Relaxed structures from a DFT study of ZrB2 (P6/mmm); AlB2-type structure, in tension along [2-1-10]

They can include metastable forms, forms that only their symmetry keeps from distorting, and reference structures, such as a clean host or a free molecule. Many lattices were held, and may come from another functional.

The crystal (ZrB2), relaxed in r2SCAN with its tensile strain held at 1% and its other strains free:
{"group": "Cmmm", "cell": {"a": 3.199, "b": 5.485, "c": 3.542}, "sites": [["B", "4j", 0, 0.3335, 0.5], ["Zr", "2a", 0, 0, 0]]}

The crystal (ZrB2), relaxed in r2SCAN with its tensile strain held at 2.5% and its other strains free:
{"group": "Cmmm", "cell": {"a": 3.247, "b": 5.481, "c": 3.529}, "sites": [["B", "4j", 0, 0.3339, 0.5], ["Zr", "2a", 0, 0, 0]]}

The crystal (ZrB2), relaxed in r2SCAN with its tensile strain held at 5% and its other strains free:
{"group": "Cmmm", "cell": {"a": 3.326, "b": 5.476, "c": 3.508}, "sites": [["B", "4j", 0, 0.3348, 0.5], ["Zr", "2a", 0, 0, 0]]}

The crystal (ZrB2), relaxed in r2SCAN with its tensile strain held at 7.5% and its other strains free:
{"group": "Cmmm", "cell": {"a": 3.405, "b": 5.474, "c": 3.489}, "sites": [["B", "4j", 0, 0.3358, 0.5], ["Zr", "2a", 0, 0, 0]]}

The crystal (ZrB2), relaxed in r2SCAN with its tensile strain held at 10% and its other strains free:
{"group": "Cmmm", "cell": {"a": 3.484, "b": 5.474, "c": 3.468}, "sites": [["B", "4j", 0, 0.337, 0.5], ["Zr", "2a", 0, 0, 0]]}

The crystal (ZrB2), relaxed in r2SCAN with its tensile strain held at 12.5% and its other strains free:
{"group": "Cmmm", "cell": {"a": 3.564, "b": 5.476, "c": 3.446}, "sites": [["B", "4j", 0, 0.3383, 0.5], ["Zr", "2a", 0, 0, 0]]}

The crystal (ZrB2), relaxed in r2SCAN with its tensile strain held at 15% and its other strains free:
{"group": "Cmmm", "cell": {"a": 3.643, "b": 5.474, "c": 3.431}, "sites": [["B", "4j", 0, 0.3391, 0.5], ["Zr", "2a", 0, 0, 0]]}

The crystal (ZrB2), relaxed in r2SCAN with its tensile strain held at 17.5% and its other strains free:
{"group": "Cmmm", "cell": {"a": 3.722, "b": 5.47, "c": 3.417}, "sites": [["B", "4j", 0, 0.3396, 0.5], ["Zr", "2a", 0, 0, 0]]}

The crystal (ZrB2), relaxed in r2SCAN with its tensile strain held at 20% and its other strains free:
{"group": "Cmmm", "cell": {"a": 3.801, "b": 5.461, "c": 3.403}, "sites": [["B", "4j", 0, 0.3402, 0.5], ["Zr", "2a", 0, 0, 0]]}

The crystal (ZrB2), relaxed in r2SCAN with its tensile strain held at 22.5% and its other strains free:
{"group": "Cmmm", "cell": {"a": 3.88, "b": 5.455, "c": 3.391}, "sites": [["B", "4j", 0, 0.3411, 0.5], ["Zr", "2a", 0, 0, 0]]}

The crystal (ZrB2), relaxed in r2SCAN with its tensile strain held at 27.5% and its other strains free:
{"group": "Cmmm", "cell": {"a": 4.039, "b": 5.441, "c": 3.37}, "sites": [["B", "4j", 0, 0.3424, 0.5], ["Zr", "2a", 0, 0, 0]]}

The crystal (ZrB2), relaxed in r2SCAN with its tensile strain held at 30% and its other strains free:
{"group": "Cmmm", "cell": {"a": 4.118, "b": 5.428, "c": 3.363}, "sites": [["B", "4j", 0, 0.3424, 0.5], ["Zr", "2a", 0, 0, 0]]}

The crystal (ZrB2), relaxed in r2SCAN with its tensile strain held at 32.5% and its other strains free:
{"group": "Cmmm", "cell": {"a": 4.197, "b": 5.406, "c": 3.365}, "sites": [["B", "4j", 0, 0.3429, 0.5], ["Zr", "2a", 0, 0, 0]]}

The crystal (ZrB2), relaxed in r2SCAN with its tensile strain held at 25% and its other strains free:
{"group": "Cmmm", "cell": {"a": 3.96, "b": 5.448, "c": 3.38}, "sites": [["B", "4j", 0, 0.3417, 0.5], ["Zr", "2a", 0, 0, 0]]}

The crystal (ZrB2), relaxed in PBEsol with its tensile strain held at 1% and its other strains free:
{"group": "Cmmm", "cell": {"a": 3.187, "b": 5.463, "c": 3.498}, "sites": [["B", "4j", 0, 0.3334, 0.5], ["Zr", "2a", 0, 0, 0]]}

The crystal (ZrB2), relaxed in PBEsol with its tensile strain held at 2.5% and its other strains free:
{"group": "Cmmm", "cell": {"a": 3.234, "b": 5.462, "c": 3.484}, "sites": [["B", "4j", 0, 0.3336, 0.5], ["Zr", "2a", 0, 0, 0]]}

The crystal (ZrB2), relaxed in PBEsol with its tensile strain held at 5% and its other strains free:
{"group": "Cmmm", "cell": {"a": 3.313, "b": 5.454, "c": 3.464}, "sites": [["B", "4j", 0, 0.3342, 0.5], ["Zr", "2a", 0, 0, 0]]}

The crystal (ZrB2), relaxed in PBEsol with its tensile strain held at 7.5% and its other strains free:
{"group": "Cmmm", "cell": {"a": 3.392, "b": 5.453, "c": 3.441}, "sites": [["B", "4j", 0, 0.3352, 0.5], ["Zr", "2a", 0, 0, 0]]}

The crystal (ZrB2), relaxed in PBEsol with its tensile strain held at 10% and its other strains free:
{"group": "Cmmm", "cell": {"a": 3.471, "b": 5.455, "c": 3.42}, "sites": [["B", "4j", 0, 0.3364, 0.5], ["Zr", "2a", 0, 0, 0]]}

The crystal (ZrB2), relaxed in PBEsol with its tensile strain held at 12.5% and its other strains free:
{"group": "Cmmm", "cell": {"a": 3.55, "b": 5.46, "c": 3.401}, "sites": [["B", "4j", 0, 0.3373, 0.5], ["Zr", "2a", 0, 0, 0]]}

The crystal (ZrB2), relaxed in PBEsol with its tensile strain held at 15% and its other strains free:
{"group": "Cmmm", "cell": {"a": 3.629, "b": 5.456, "c": 3.386}, "sites": [["B", "4j", 0, 0.3381, 0.5], ["Zr", "2a", 0, 0, 0]]}

The crystal (ZrB2), relaxed in PBEsol with its tensile strain held at 17.5% and its other strains free:
{"group": "Cmmm", "cell": {"a": 3.708, "b": 5.452, "c": 3.368}, "sites": [["B", "4j", 0, 0.3386, 0.5], ["Zr", "2a", 0, 0, 0]]}

The crystal (ZrB2), relaxed in PBEsol with its tensile strain held at 20% and its other strains free:
{"group": "Cmmm", "cell": {"a": 3.787, "b": 5.446, "c": 3.352}, "sites": [["B", "4j", 0, 0.3392, 0.5], ["Zr", "2a", 0, 0, 0]]}

The crystal (ZrB2), relaxed in PBEsol with its tensile strain held at 22.5% and its other strains free:
{"group": "Cmmm", "cell": {"a": 3.866, "b": 5.441, "c": 3.342}, "sites": [["B", "4j", 0, 0.34, 0.5], ["Zr", "2a", 0, 0, 0]]}

The crystal (ZrB2), relaxed in PBEsol with its tensile strain held at 25% and its other strains free:
{"group": "Cmmm", "cell": {"a": 3.944, "b": 5.439, "c": 3.328}, "sites": [["B", "4j", 0, 0.341, 0.5], ["Zr", "2a", 0, 0, 0]]}

The crystal (ZrB2), relaxed in PBEsol with its tensile strain held at 30% and its other strains free:
{"group": "Cmmm", "cell": {"a": 4.102, "b": 5.427, "c": 3.306}, "sites": [["B", "4j", 0, 0.3423, 0.5], ["Zr", "2a", 0, 0, 0]]}

The crystal (ZrB2), relaxed in PBEsol with its tensile strain held at 32.5% and its other strains free:
{"group": "Cmmm", "cell": {"a": 4.181, "b": 5.411, "c": 3.302}, "sites": [["B", "4j", 0, 0.3424, 0.5], ["Zr", "2a", 0, 0, 0]]}

The crystal (ZrB2), relaxed in PBEsol with its tensile strain held at 27.5% and its other strains free:
{"group": "Cmmm", "cell": {"a": 4.023, "b": 5.428, "c": 3.318}, "sites": [["B", "4j", 0, 0.3413, 0.5], ["Zr", "2a", 0, 0, 0]]}

The crystal (ZrB2), relaxed in RPBE with its tensile strain held at 1% and its other strains free:
{"group": "Cmmm", "cell": {"a": 3.219, "b": 5.518, "c": 3.551}, "sites": [["B", "4j", 0, 0.3335, 0.5], ["Zr", "2a", 0, 0, 0]]}

The crystal (ZrB2), relaxed in RPBE with its tensile strain held at 2.5% and its other strains free:
{"group": "Cmmm", "cell": {"a": 3.267, "b": 5.514, "c": 3.538}, "sites": [["B", "4j", 0, 0.3338, 0.5], ["Zr", "2a", 0, 0, 0]]}

The crystal (ZrB2), relaxed in RPBE with its tensile strain held at 5% and its other strains free:
{"group": "Cmmm", "cell": {"a": 3.347, "b": 5.508, "c": 3.517}, "sites": [["B", "4j", 0, 0.3346, 0.5], ["Zr", "2a", 0, 0, 0]]}

The crystal (ZrB2), relaxed in RPBE with its tensile strain held at 7.5% and its other strains free:
{"group": "Cmmm", "cell": {"a": 3.426, "b": 5.506, "c": 3.498}, "sites": [["B", "4j", 0, 0.3355, 0.5], ["Zr", "2a", 0, 0, 0]]}

The crystal (ZrB2), relaxed in RPBE with its tensile strain held at 10% and its other strains free:
{"group": "Cmmm", "cell": {"a": 3.506, "b": 5.506, "c": 3.477}, "sites": [["B", "4j", 0, 0.3367, 0.5], ["Zr", "2a", 0, 0, 0]]}

The crystal (ZrB2), relaxed in RPBE with its tensile strain held at 12.5% and its other strains free:
{"group": "Cmmm", "cell": {"a": 3.586, "b": 5.507, "c": 3.456}, "sites": [["B", "4j", 0, 0.3378, 0.5], ["Zr", "2a", 0, 0, 0]]}

The crystal (ZrB2), relaxed in RPBE with its tensile strain held at 15% and its other strains free:
{"group": "Cmmm", "cell": {"a": 3.665, "b": 5.505, "c": 3.441}, "sites": [["B", "4j", 0, 0.3386, 0.5], ["Zr", "2a", 0, 0, 0]]}

The crystal (ZrB2), relaxed in RPBE with its tensile strain held at 17.5% and its other strains free:
{"group": "Cmmm", "cell": {"a": 3.745, "b": 5.5, "c": 3.427}, "sites": [["B", "4j", 0, 0.3392, 0.5], ["Zr", "2a", 0, 0, 0]]}

The crystal (ZrB2), relaxed in RPBE with its tensile strain held at 20% and its other strains free:
{"group": "Cmmm", "cell": {"a": 3.825, "b": 5.493, "c": 3.412}, "sites": [["B", "4j", 0, 0.3399, 0.5], ["Zr", "2a", 0, 0, 0]]}

The crystal (ZrB2), relaxed in RPBE with its tensile strain held at 22.5% and its other strains free:
{"group": "Cmmm", "cell": {"a": 3.904, "b": 5.488, "c": 3.4}, "sites": [["B", "4j", 0, 0.3408, 0.5], ["Zr", "2a", 0, 0, 0]]}

The crystal (ZrB2), relaxed in RPBE with its tensile strain held at 27.5% and its other strains free:
{"group": "Cmmm", "cell": {"a": 4.064, "b": 5.473, "c": 3.378}, "sites": [["B", "4j", 0, 0.3421, 0.5], ["Zr", "2a", 0, 0, 0]]}

The crystal (ZrB2), relaxed in RPBE with its tensile strain held at 30% and its other strains free:
{"group": "Cmmm", "cell": {"a": 4.143, "b": 5.462, "c": 3.371}, "sites": [["B", "4j", 0, 0.3423, 0.5], ["Zr", "2a", 0, 0, 0]]}

The crystal (ZrB2), relaxed in RPBE with its tensile strain held at 32.5% and its other strains free:
{"group": "Cmmm", "cell": {"a": 4.223, "b": 5.443, "c": 3.371}, "sites": [["B", "4j", 0, 0.3428, 0.5], ["Zr", "2a", 0, 0, 0]]}

The crystal (ZrB2), relaxed in RPBE with its tensile strain held at 25% and its other strains free:
{"group": "Cmmm", "cell": {"a": 3.984, "b": 5.481, "c": 3.389}, "sites": [["B", "4j", 0, 0.3414, 0.5], ["Zr", "2a", 0, 0, 0]]}
